Sc4N3 in R-3m, (01-12) surface, ending in half a plane of Sc over half a plane of N, half a plane of Sc and N by r2SCAN => displacement of surface scandium atoms away from the middle of the slab -0.78 Å